First-principles data

[MGGAC] HfS2, sheet: CBM depth below vacuum = 5.17 eV